gas-phase reaction Ti(NH2)(OMe)3 → Ti(NH2)(OMe)2 + OMe by a collision-limit estimate on PBE0-D3(BJ) (remark: not checked against measurements) -> log10 of an upper bound on the high-pressure rate constant in s⁻¹ (200 °C) -22.4, log10 of an upper bound on the high-pressure rate constant in s⁻¹ (300 °C) -15.2, log10 of an upper bound on the high-pressure rate constant in s⁻¹ (400 °C) -10.1
gas-phase reaction Ge(OEt)4 + HF → GeF(OEt)3 + EtOH by transition-state theory on r2SCAN-D4//PBE0-D3(BJ) (remark: not checked against measurements; the barrier from the reactants' complex may be much higher) -> log10 of the rate per molecule in s⁻¹ under 100 Pa of the co-reactant (200 °C) 1.6, log10 of the rate per molecule in s⁻¹ under 100 Pa of the co-reactant (300 °C) 1.9, log10 of the rate per molecule in s⁻¹ under 100 Pa of the co-reactant (400 °C) 2.0
monoclinic HfO2, Co(i) defect, net spin 2 μB at charge +3 and 1 μB at charge +2 by HSE06 hybrid DFT (remark: such energies were too low in their lab check) -> vertical emission energy if radiative (electron capture at charge +3) 3.80 eV, vertical photoionization energy (electron release from charge +2) 5.54 eV
amorphous In-Ga-Zn oxide (In:Ga:Zn = 3:1:2), O atom (neighbours Ga at 1.87 Å (which has 4 O), In at 2.15 Å (5 O), In at 2.17 Å (5 O); 2.83 Å from the defect) at an O vacancy holding one H (charge +1; as H on metal; the missing O was bonded to 1 In, 1 Ga and 2 Zn; nearest metals Zn at 2.0 Å, Zn at 2.0 Å, In at 2.5 Å, Ga at 2.9 Å and Ga at 3.2 Å) by LAK on r2SCAN geometries (remark: such values missed their lab check; a learned potential made the glass) -> quadrupole coupling C_Q of ¹⁷O 3.81 MHz, field-gradient asymmetry η 0.43
a free-standing (011) film of 8 cation layers cut from monoclinic (P21/c) ZrO2, at -1.5% biaxial strain, bare by one-shot HSE06 on r2SCAN+rVV10 orbitals and geometries (remark: not checked against measurements; the k-mesh can miss a band edge) -> electron affinity (from the bulk band edge, mean of both faces) 2.56 eV
chromium–tin neutral-atom pair in isolation, lowest electronic state found, spin-unrestricted by scalar-relativistic r2SCAN -> net number of unpaired spins (0.3 Å apart) 2, net number of unpaired spins (0.35 Å apart) 0.00, net number of unpaired spins (0.4 Å apart) 0.00, net number of unpaired spins (0.5 Å apart) 0.00, net number of unpaired spins (0.6 Å apart) 0.00, net number of unpaired spins (0.7 Å apart) 0.00
Ru (0001), bare, reaction Ru(C6H6)(chd) → Ru(chd)* + C6H6* (Ru(C6H6)(chd) = (benzene)(1,3-cyclohexadiene)ruthenium) at a full inhibitor layer of (dimethylamino)trimethylsilane (bound by SiMe3(NMe2) → SiC5H14N* + ½ H2; 1.9 per nm²), 1.57 nm² cell, gas at 10 Pa by transition-state theory on r2SCAN+rVV10 (remark: not checked against measurements; from a constrained structure, not a true saddle; the inhibitors move aside, over an unknown barrier; the top may be a constrained point on the way into the layer; with estimated vibrations) -> log10 of the prefactor of the reaction from the adsorbed state in s⁻¹ (250 °C) 12.9, log10 of the rate constant of the reaction from the adsorbed state in s⁻¹ (250 °C) 8.6
clean Mo(110) compared with amorphous TiO2 with an OH density of 4.1 nm⁻², initial uptake of MoCl5 after the inhibitor pyridine (100 Pa; a layer with a one-molecule gap in each cell wherever it stays), precursor at 10 Pa by transition-state theory on rev-vdW-DF2//r2SCAN+rVV10 (no better than guessing on published processes) (remark: this method missed its lab check on sticking probabilities; first steps on ideal surfaces, not a film's selectivity; one patch of a glass that a learned potential made; the limits are for a further step that takes 1 s or no time; this approach missed its lab check on selectivity; uptake on Mo(110) may be too high) -> lower limit of log10 of the uptake rate on Mo(110) over that on TiO2 (400 °C) -0.2, lower limit of log10 of the uptake rate on Mo(110) over that on TiO2 (550 °C) -2.9, upper limit of log10 of the uptake rate on Mo(110) over that on TiO2 (400 °C) 1.0, upper limit of log10 of the uptake rate on Mo(110) over that on TiO2 (550 °C) 1.9
one Al atom on free-standing pristine monolayer 1T-TiS2 by r2SCAN+rVV10 (remark: not checked against measurements; assumes that the spin changes freely) -> barrier to pass through the sheet from where it lands 2.18 eV, barrier to pass through the sheet from its deepest site 2.20 eV
aqueous [Si(H2SiO4)(OH)3]⁻, tetrahedral, singlet, ligand bound by 1 O, protonated at O ×2; ligand, in any protonation state: silicate by ωB97M-V/SMD//B3LYP-D4 with no outer waters -> HOMO energy -9.981 eV, LUMO energy (may be a diffuse state) 0.632 eV, continuum solvation energy -311.5 kJ/mol, dipole moment (about the center of mass) 4.65 D
interstitial H in amorphous InGaZnO4 of low density (4.75 g/cm³), mean over samples by r2SCAN + transition-state theory (remark: a learned potential made the glass; the activation energy is too high, to judge by measurements) -> activation energy of the defect's diffusivity (charge +1, 100 to 400 °C) 1.44 eV
clean InP(001)-(2×4) in the mixed-dimer model, reaction PH2C(CH3)3(g) → PHC(CH3)3* + H* (dissociative adsorption; PHC(CH3)3 goes to the In atom and H to the P atom) at the two atoms of one dimer (bare In and bare P), 2.77 nm² cell by transition-state theory on HSE06-D3(BJ)//r2SCAN+rVV10 (remark: r2SCAN+rVV10 missed its lab check on barriers) -> log10 of the rate constant of crossing the barrier in s⁻¹ (from the adsorbed state, 400 °C) 4.3, log10 of the rate constant of crossing the barrier in s⁻¹ (from the adsorbed state, 550 °C) 5.8, log10 of the rate constant of crossing the barrier in s⁻¹ (from the adsorbed state, 700 °C) 6.9